{"formula": "FeScF8", "sg": "#225", "xc": "r²SCAN+U", "largest local moment [μB]": 4.13, "net magnetization [T]": 0.66, "E(lowest non-FM order) − E(FM) [meV per magnetic atom]": 3}